Calculated properties

VASP (PBE+U) predicts that the Ca impurity in a 10 nm Ga22In14N36 layer has a transition level referenced to the VBM of 0.4730 eV, an electron-capture barrier energy of 0.647 eV, a log10 of the trap-assisted (SRH) recombination lifetime of -3.96 s and a base-10 logarithm of the internal quantum efficiency at 10 A·cm⁻² of 1.91 %. VASP (PBE+U) predicts that the Sr impurity in a 4 nm Ga18In18N36 layer has a transition level referenced to the VBM of 0.7751 eV, a log10 of the trap-assisted (SRH) recombination lifetime of -8.89 s and a η_IQE(J = 1000 A/cm²) of 12.9 %. VASP (HSE06 on PBE+U geometries) gives Al8Ga28N36:C a transition level referenced to the VBM of 1.115 eV, a hole-capture barrier energy of 0.248 eV, a DLTS peak temperature T_m of 511 K and an optical emission energy E_em of 2.19 eV. VASP (HSE06 on PBE+U geometries) gives Ba in Al12Ga24N36 a transition level referenced to the VBM of 1.453 eV, a hole-capture barrier energy of 0.458 eV, a DLTS peak temperature T_m of 728 K and an electron capture coefficient (radiative) of 0.121 10⁻¹³ cm³/s. VASP (PBE+U) gives Ga30In6N36:C a transition level referenced to the VBM of 0.9546 eV, a hole-capture barrier energy of 0.394 eV, a log10 of the capture coefficient for holes of -9.00 cm³/s and an electron capture coefficient (radiative) of 0.236 10⁻¹³ cm³/s. VASP (PBE+U) gives the Ba impurity in a 10 nm Ga21In15N36 layer a transition level referenced to the VBM of 0.9892 eV, an electron-capture barrier energy of 0.0931 eV, a log10 of the trap-assisted (SRH) recombination lifetime of -9.04 s and a η_IQE(J = 1000 A/cm²) of 4.41 %. VASP (HSE06 on PBE+U geometries) predicts that Al6Ga30N36 with the P–Mg pair defect has a transition level referenced to the VBM of 1.274 eV, a DLTS peak temperature T_m of 700 K, an optical emission energy E_em of 2.03 eV and an electron capture coefficient (radiative) of 0.868 10⁻¹³ cm³/s. VASP (PBE+U) gives Al6Ga30N36 with the Li–O pair defect a transition level referenced to the VBM of 1.057 eV, a hole-capture barrier energy of 0.135 eV, a log10 of the capture coefficient for holes of -6.04 cm³/s and a DLTS peak temperature T_m of 447 K.